DFT results

La8AuZn2 (space group P-1); r2SCAN+D3(BJ); average DOS within approximately ±0.4 eV of the Fermi level 1.011 states/eV per atom
ZrNbCo$_{4}$ (space group F$\bar{4}$3m), tantalum-on-zirconium substitution, 1 in 4; HSE03; average DOS within approximately ±0.4 eV of the Fermi level 0.603 states/eV per atom; spin polarization near the Fermi level 28.86 %; M$_{tot}$ per cell 23.46 μ_B; largest on-site spin moment 1.853 μ_B
GeSi$_{6}$C (space group Pmm2); r2SCAN; average DOS within approximately ±0.4 eV of the Fermi level 0.055 states/eV per atom
Sc$_{2}$NbSi$_{2}$ (space group P4/mbm), tungsten-on-scandium substitution, 1 in 12; BLYP; average DOS within approximately ±0.4 eV of the Fermi level 0.771 states/eV per atom
NaHfZr$_{2}$O$_{6}$ (space group Cm); GAM; average DOS within approximately ±0.4 eV of the Fermi level 0.335 states/eV per atom
Ta2NbIn2Se6 (space group C2), Pb substituting for Ta, 1 in 6; r2SCAN+rVV10; average DOS within approximately ±0.4 eV of the Fermi level 0.256 states/eV per atom
TaPd$_{2}$ (space group Immm), tungsten-on-palladium substitution, 1 in 18; optB88-vdW; average DOS within approximately ±0.4 eV of the Fermi level 0.665 states/eV per atom
corundum-type Ti2O3 (space group R-3c), Sn substituting for Ti, 1 in 16; GFN1-xTB (tight binding); average DOS within approximately ±0.4 eV of the Fermi level 1.477 states/eV per atom
FeZn$_{2}$Al$_{6}$ (space group P31m); LDA; average DOS within approximately ±0.4 eV of the Fermi level 0.426 states/eV per atom
BaCuGa3 (space group I4mm), neutral H interstitial, 25-atom cell; r2SCAN; average DOS within approximately ±0.4 eV of the Fermi level 0.391 states/eV per atom
TaPt (space group P4/nmm), neutral missing tantalum atom, 32-atom cell; HSE06; average DOS within approximately ±0.4 eV of the Fermi level 0.414 states/eV per atom
Ca$_{2}$IrSn$_{8}$ (space group P4/mmm), neutral calcium antisite on the tin site (site 3 of 3), 33-atom cell; r2SCAN; average DOS within approximately ±0.4 eV of the Fermi level 0.391 states/eV per atom
Pd$_{2}$AuBi$_{4}$ (space group R$\bar{3}$m); optPBE-vdW; average DOS within approximately ±0.4 eV of the Fermi level 0.432 states/eV per atom
ZrAuZn$_{2}$ (space group F$\bar{4}$3m), nickel-on-zinc substitution (next to 4 Au and 4 Zn), 1 in 16; PBEsol; average DOS within approximately ±0.4 eV of the Fermi level 0.293 states/eV per atom
Sr$_{2}$Pt$_{4}$Al$_{3}$Si (space group C222); r2SCAN; average DOS within approximately ±0.4 eV of the Fermi level 0.477 states/eV per atom
ZrTa$_{5}$Mo$_{6}$ (space group Immm); HSE03; average DOS within approximately ±0.4 eV of the Fermi level 0.829 states/eV per atom
WMoC (space group P$\bar{3}$m1); vdW-DF2; average DOS within approximately ±0.4 eV of the Fermi level 0.571 states/eV per atom
Sc$_{6}$As$_{3}$PS$_{2}$ (space group P$\bar{1}$); PBEsol; average DOS within approximately ±0.4 eV of the Fermi level 0.298 states/eV per atom
SrAgO2 (space group P4/mmm), Au substituting for Ag, 1 in 8; r2SCAN; average DOS within approximately ±0.4 eV of the Fermi level 0.128 states/eV per atom
TaTi2SnSe8 (space group P3m1), Bi substituting for Ti (site 2 of 2), 16.7% Bi; HISS; average DOS within approximately ±0.4 eV of the Fermi level 0.187 states/eV per atom
RuCuAl$_{4}$ (space group I4/mmm), silver-on-ruthenium substitution, 1 in 4; LDA; average DOS within approximately ±0.4 eV of the Fermi level 0.408 states/eV per atom
BaPd$_{4}$B (space group Pnma), neutral missing boron atom, 24-atom cell; r2SCAN; average DOS within approximately ±0.4 eV of the Fermi level 0.310 states/eV per atom
CaPt$_{2}$O$_{4}$ (space group P4$_{2}$/mmc); MS-B86bl; average DOS within approximately ±0.4 eV of the Fermi level 0.618 states/eV per atom
W$_{2}$Ir$_{9}$Pt (space group P4/mmm), neutral tungsten antisite on the iridium site (site 3 of 4), 48-atom cell; r2SCAN; average DOS within approximately ±0.4 eV of the Fermi level 0.641 states/eV per atom